Task: estimate the r²SCAN result for w-AlN with 12.5% Zr and 4.17% compensating vacancies on the cation sublattice (stress-free, one quasi-random Al40Zr6N48 cell, uniform polarization reversal through the layered hexagonal structure) (remark: not checked against measurements).
Answer: polarisation switching barrier 158.2 meV per formula unit, ΔE between final and initial polarization states, E_final − E_initial, with dopants kept on their original sites 5.2 meV per formula unit and half the switched polarization along c 117.8 μC/cm²

Task: estimate the HSE06 ΔSCF on r²SCAN geometries result for a Zn atom (neighbours O at 1.97, 1.97, 1.97 and 1.99 Å; nearest metal Ga at 2.95 Å; 2.4 Å from the defect) at interstitial H (charge +1; as a hydroxyl; nearest metals Ga at 2.3 Å, Zn at 2.4 Å, Zn at 2.6 Å, In at 2.8 Å and In at 2.8 Å) in non-crystalline InGaZnO4 (remark: not checked against measurements; a learned potential made the glass; includes a lasting rearrangement of the glass; without the cell's charged background, about 0.2 eV higher per unit of positive charge).
Answer: zinc 2p core-level binding energy minus its mean value in the film without defects -0.33 eV

Q: What does transition-state theory on ωB97M-V//PBE0-D3(BJ) give for the gas-phase reaction SnMe4 + H2O → SnMe3(OH) + CH4 (remark: not checked against measurements; the barrier from the reactants' complex may be much higher)?
A: The log10 of the pseudo-first-order rate constant in s⁻¹ at 100 Pa of co-reactant and 200 °C is -12.3, the log10 of the pseudo-first-order rate constant in s⁻¹ at 100 Pa of co-reactant and 300 °C is -9.5 and the log10 of the pseudo-first-order rate constant in s⁻¹ at 100 Pa of co-reactant and 400 °C is -7.5.

Task: estimate the ωB97M-V/C-PCM//B3LYP-D4 result for the aqueous reaction Br2 + In(OH)2(AsH2)(H2O) → AsH2Br + InBr(OH)2(H2O) (undissociated molecules at 1 mol/L in pure water, no explicit solvent) (remark: checked against only a few measurements).
Answer: reaction free energy at 25 °C -198.2 kJ mol⁻¹

Q: What does r²SCAN+rVV10//rev-vdW-DF2 give for PF3 adsorbed on Rh(111) with an I precoverage of 4.0 nm⁻² (1.01 nm² cell) (remark: the same calculation in rev-vdW-DF2 missed its lab check on clean surfaces; the slab's lower magnetic state isn't used)?
A: The adsorption energy, with more negative values meaning stronger binding is -2.17 eV and the change in E_ads with respect to the pristine surface (positive = less strongly bound) is 0.10 eV.

Task: estimate the DD-RSH-CAM result for the Sb_Be defect in alpha-BeO (remark: a charge may not be stable; the host's gap may be too wide).
Answer: trap level E_t − E_v (2-/3-) 8.90 eV and trap depth E_c − E_t (2-/3-) 2.77 eV

Task: estimate the r²SCAN+rVV10 result for the reaction Si-CH3 + HCl → Si-Cl + CH4 of one molecule with one Si-CH3 bond in hydrogenated amorphous silicon carbonitride (a-SiCN:H, 39 at.% H, Si36N22C28H54 cell) (at one 1.86 Å bond picked as typical, with the attacked Si bonded to 2 N and 2 C, and the leaving C to 3 H and 1 Si at angles of 110°, 110° and 113° to the bond) (remark: the glass is a bond-switching model; the highest of 2 saddles; a higher saddle may lie on the way).
Answer: calculated supercell bandgap at the Γ point in the transition state 3.97 eV

Task: estimate the r²SCAN result for an O atom (bonded to 2 Ga and 1 Zn; 2.74 Å from the defect) at an O vacancy (charge 0; the missing O was bonded to 1 In and 3 Ga; nearest metals Ga at 1.4 Å, Ga at 1.5 Å, Ga at 2.4 Å, In at 2.4 Å and Ga at 3.2 Å) in amorphous In-Ga-Zn oxide (In:Ga:Zn = 1:3:2) (remark: such values missed their lab check; a learned potential made the glass).
Answer: ¹⁷O NMR quadrupolar coupling parameter C_Q -5.83 MHz and EFG asymmetry parameter η 0.74

Q: What does r²SCAN-D4//PBE0-D3(BJ) give for the gas-phase reaction AsFCl2 → AsCl2 + F?
A: The bond-breaking enthalpy at 298 K is 439.1 kJ mol⁻¹.

Q: What does a mean-field microkinetic model on optB88-vdW//rev-vdW-DF2 (worse than guessing on published processes) give for thermal ALD of Ir on Ir(111) from IrH(PF3)4, then CH3OH (doses: 10 Pa for 2 s then 100 Pa for 10 s, with 5 s purges) (remark: this model missed its lab check; no growth of Ir, with solid C favoured; that may be false, as this functional puts deposition too far uphill)?
A: The net areal density of Ir atoms added per cycle at 100 °C is 0.00 atoms/nm², the net areal density of Ir atoms added per cycle at 200 °C is 0.00 atoms/nm², the net areal density of Ir atoms added per cycle at 300 °C is 0.00 atoms/nm² and the net areal density of Ir atoms added per cycle at 400 °C is 0.00 atoms/nm².

Q: What does r²SCAN+rVV10 with HSE06 band edges give for the Cu_W defect in 2H-WSe2 (remark: less sure for a partly filled d or f shell; this method missed its lab check)?
A: The trap level E_t − E_v (0/1-) is 0.62 eV, the trap depth E_c − E_t (0/1-) is 0.88 eV, the trap level E_t − E_v (1-/2-) is 1.16 eV and the trap depth E_c − E_t (1-/2-) is 0.34 eV.

Q: What does B3LYP-D4/C-PCM give for the intermediate in the aqueous cleavage of the Si-Cl bond of Si(OH)3-Cl by HF2⁻ (3 further explicit waters, etchant at 1 mol/L, associative path; at this point: adduct)?
A: The Si–Cl_LG distance (LG: leaving group) is 2.406 Å, the new-bond length d(Si–F) is 1.711 Å and the angle between the newly bound group and the leaving group at the reaction center is 177 degrees.